- cubic BAs (F-43m), Sn on B's site, charge +1, atom: As with 3 B at 2.05 Å and 1 Sn at 2.43 Å, 2.4 Å from the defect: HSE06 ΔSCF on r²SCAN geometries (remark: such values missed their lab check) binding-energy shift of the As 3d photoemission peak from its position in the defect-free material 0.47 eV
- amorphous HfO2 with 6.7 OH per nm², surface Hf atom (bonded to 6 O, and to I of the adsorbate; 3.2 Å below the adsorbate-free surface's top heavy atom) beside reacted HI (split into I (on Hf) and H (on O)), coverage 0.84 per nm²: r²SCAN ΔSCF on r²SCAN+rVV10 geometries (remark: its lab check passed, but had no case like this; one small patch, and a learned potential made the glass; other products may be lower; less sure for a transition metal in a compound) EB(Hf 4f7/2) − EB(substrate Hf 4f7/2) 0.24 eV, Hf 4f7/2 core-level shift excluding final-state screening, relative to the same line of the substrate 0.28 eV, final-state contribution to the Hf 4f7/2 core-level shift relative to the substrate peak -0.04 eV
- tellurium-doped InAs (F-43m) with a dopant concentration of 6.6×10²⁰ atoms/cm³ (3.7% of the arsenic replaced), neutral dopants in a periodic supercell, lattice constants fixed at the undoped r2SCAN+rVV10 values, without SOC: TASK on r²SCAN geometries (remark: not checked against measurements) band velocity at the Fermi surface normalized to the undoped band's (corrected for the dopant array's band folding) 1, Bloch character of the unfolded band at the Fermi energy 99 %, fraction of the band's weight on tellurium at the Fermi surface 1.8 %, site-projected band weight at the Fermi surface (replaced atom, before doping) 1.6 %
- gas-phase dissociative ionization e⁻ + Zn(nBu) → Zn + nBu⁺ (rearranged) + 2 e⁻: B2GP-PLYP-D3(BJ)//ωB97X-D3(BJ) (remark: not checked against measurements) thermochemical threshold Eth(0 K) 7.50 eV
- amorphous In-Ga-Zn-O (In:Ga:Zn = 1:3:6), In atom (bonded to 4 O; to 5 O without the defect; 2.69 Å from the defect) at an O vacancy holding two H (charge +2; as one H on metal and a hydroxyl; the missing O was bonded to 1 In, 1 Ga and 1 Zn; nearest metals Ga at 2.1 Å, Zn at 2.5 Å, In at 2.7 Å, Zn at 3.3 Å and Ga at 3.5 Å): DFT (r2SCAN) (remark: not checked against measurements; a learned potential made the glass; without the cell's charged background, about 0.2 eV higher per unit of positive charge; with the core hole its sign may differ) initial-state In 1s binding energy relative to the average for indium in the defect-free film 0.55 eV, initial-state chemical shift of the In 1s XPS binding energy from the same atom's defect-free value 0.64 eV
- the reaction Mo(CO)2* → Mo(CO)* + CO* on Mo/N-terminated β-Mo2N(001): rev-vdW-DF2 (remark: this method puts whole depositions too far uphill; the surface itself rearranges) surface reaction energy ΔE, each adsorbate in its own cell 0.90 eV
- electron-induced dipolar dissociation of gaseous TaCl4(OAc) into Cl⁻ and TaCl3(OAc)⁺: r²SCAN-D4//ωB97X-D3(BJ) (remark: not checked against measurements) thermochemical threshold Eth(0 K) 7.01 eV
- the reaction Mo(PhMe)2* → Mo(PhMe)* + PhMe* on Mo(110): RPBE//rev-vdW-DF2 (remark: this method puts whole depositions too far uphill) surface reaction energy ΔE, each adsorbate in its own cell -2.29 eV